DFT results

At the r2SCAN level, Tb4Na5Si4O16F in #82 (remark: signs depend on the cell's orientation) shows a d14 of -1.1 pC/N, a d15 of -0.3 pC/N, a d31 of -3.0 pC/N and a d36 of -4.2 pC/N.

At the r²SCAN + SOC level, PtZrGe in #62 (remark: The undoped crystal's own electrons and holes change the coefficient by 10 μV/K or more up to 10²⁰ per cm³ at 300 K, up to 10²¹ at 600 K and up to 10²¹ at 900 K, and the second set's often at heavier doping and lower temperature too. Those values, of which some even have their sign reversed, hang on the overlap, and on giving electrons and holes the same relaxation time. HSE06 gives these bands no gap) shows a thermopower S (undoped, a direction, 300 K) of 27 uV/K, a thermopower S (undoped, a direction, 600 K) of 54 uV/K, a thermopower S (undoped, a direction, 900 K) of 50 uV/K, an intrinsic Seebeck coefficient along the b axis at 300 K of -40 uV/K, an intrinsic Seebeck coefficient along the b axis at 600 K of -46 uV/K and an intrinsic Seebeck coefficient along the b axis at 900 K of -42 uV/K.

At the r2SCAN level, La3BeCrS7 in P63 (at 300 K) shows a frequency below which phonons contribute 50% of κL of 39 cm^-1 and a frequency below which phonons contribute 90% of κL of 151 cm^-1.

At the r2SCAN level, FeB-type HfSi shows a plasma energy ħω_p of 2.9 eV, a root-mean-square Fermi velocity of 0.56 ×10⁶ m/s, an Allen–Dynes logarithmically averaged phonon energy of 21 meV, an Allen–Dynes root-mean-square phonon frequency ω2 of 28 meV, a product λ⟨ω²⟩ of electron-phonon coupling strength and mean-square phonon energy of 110 meV² and a median phonon energy weighted by α²F(ω)/ω of 17 meV.